{"compound": "hexagonal Cu2 Pd3 Sr1", "space_group": "#191", "system": "lattice parameters set to SrPd3Au2 values", "method": "PBEsol+DMFT", "long-time d-shell moment in the paramagnet (maximum over sites) [μB]": 0.014, "max. d-shell μ_inst [μB]": 0.530, "QP mass enhancement": 1.017}
{"compound": "spinel Ni2GeO4", "system": "under 5 GPa", "method": "PBEsol+DMFT", "long-time d-shell moment in the paramagnet (maximum over sites) [μB]": 1.868, "max. d-shell μ_inst [μB]": 1.903}